First-principles data

crystal	symmetry	case	lab value	functional	remark	result
BaCdBiBr	No. 166	-	-	HSE06	doubtful: the gap is so narrow that the bands may be inverted	hole mass (harmonic mean over directions) 0.214 m_e
RbKNa2S2	P4mm	-	-	r²SCAN+D3(BJ)-ATM	-	volume 26 Å³/atom
MoCo2	No. 71	-	-	PBEsol	-	net moment 0.3 μB/atom
1T-HfS2	P-3m1	+0.5% biaxial strain in the (0001) plane	-	PET-OMat-S+D3(BJ) (machine-learned potential)	-	lowest optical phonon at the zone centre (negative if imaginary) 142.2 cm⁻¹
Sc2SnAs	R-3m	-	-	HSE06	-	density of states within about 0.2 eV of the Fermi level 0.289 states/eV per atom; mean Fermi velocity 6.427 10⁵ m/s
chalcopyrite CuAlSe2	I-42d	-	-	TM	-	energy of formation -0.5 eV/atom
Ba2ZrSnO6	No. 225	-	-	optPBE-vdW	-	volume 15 Å³/atom
BaPt2Cu4	I4/mmm	-	-	MACE-MPA-0 (machine-learned potential)	-	shear modulus (Hill average) 33.44 GPa; Young's modulus (Hill average) 90.46 GPa; elastic constant C11 144.2 GPa; elastic constant C12 89.39 GPa; elastic constant C13 63.77 GPa; elastic constant C33 201.1 GPa
K2GeCl6	No. 87	sheared by +3% between the [100] and [001] axes	-	PBEsol	-	lowest optical phonon at the zone centre (negative if imaginary) 27.17 cm⁻¹; mean electronic relative permittivity 3.058; long-wavelength refractive index (mean over directions) 1.749
γ′-GaSe	-	at 2 gigapascals	GaSe (2H) at ambient pressure: band gap 2.1 eV (indirect)	MVS	-	theoretical band gap 1.8 eV
HfZr3GeSi	No. 5	-	-	PET-MAD-S 1.6 (machine-learned potential)	-	volume 20 Å³/atom
Fe2Pt3	No. 139	-	-	MACE-MPA-0 (machine-learned potential)	-	volume 14 Å³/atom
2H-BaNiO3	No. 194	under uniaxial strain of -3% in the [0001] direction, other dimensions fixed	-	SevenNet-0 (machine-learned potential)	-	lowest optical phonon at the zone centre (negative if imaginary) 53.61 cm⁻¹
ScAgTe2	P-421m	-	-	r²SCAN+D3(BJ)-ATM	-	energy of formation -0.9 eV/atom
Ta3Mo4	No. 166	-	-	SCAN	doubtful: it includes the strain energy of another functional's geometry	energy of formation -0.2 eV/atom
Cs2ZnI3Cl	No. 71	-	-	r2SCAN	without LO-TO splitting	top optical phonon 128 cm-1
Au2Ca2BiSb	No. 115	-	-	WC	-	volume 26 Å³/atom
BaCN2	No. 166	ε_biax = +0.5% in the (0001) plane	-	GW (G0W0@r²SCAN)	-	theoretical smallest direct gap 5.741 eV
TaP	No. 109	-2.4% uniaxial deformation along [110]	-	PET-MAD-S 1.6+D3(BJ) (machine-learned potential)	-	volume 15 Å³/atom
Ta4Cu3	No. 191	-	-	PBEsol	-	volume 15 Å³/atom
MgIn2Te4	No. 87	-	-	PBEsol	doubtful	static permittivity 14
Nb2VMn	No. 225	-	-	MACE-MPA-0 (machine-learned potential)	-	energy of formation -0.1 eV/atom
MgTi2O4 spinel	No. 227	-1% uniaxial deformation along [001]	-	r²SCAN+rVV10	-	theoretical band gap 0.0 eV
MoPt2	No. 227	-	-	r2SCAN	doubtful	density of states within about 0.2 eV of the Fermi level 0.428 states/eV per atom
LaLu5WO12	P1	-	-	PBEsol	doubtful	hole mass (harmonic mean over directions) 2.345 m_e
HfVSe2Te2	No. 10	-	-	HSE06+D3(BJ)	-	theoretical band gap 0.0 eV
Sn2AlNbO6	No. 25	-	-	PBEsol	doubtful: it relaxed to a cell whose proportions differ from the given one's by over 8%	energy of formation -2.2 eV/atom
LaNiCuSi	No. 187	-	-	SCAN+rVV10	doubtful: it includes the strain energy of another functional's geometry	energy of formation -0.5 eV/atom
Sn3PbS3Se	No. 8	-	-	PET-OMat-S (machine-learned potential)	-	elastic Debye temperature 181.1 K
Au3LiZn2	No. 123	-	-	mBEEF	-	density of states within about 0.4 eV of the Fermi level 0.249 states/eV per atom
LiLuZn	No. 189	-	-	MS-B86bl	-	density of states within about 0.4 eV of the Fermi level 0.792 states/eV per atom
Pt2SiGe3	P3m1	on the lattice of Sn2SiGe3	-	HSE06	-	theoretical band gap 0.0 eV